{"formula": "non-modulated tetragonal Ni2FeGa", "xc": "r2SCAN", "Ga 4p orbital occupancy per atom": 2.9, "DOS-weighted average of E − EF over occupied Ga 4p states [eV]": -4.32}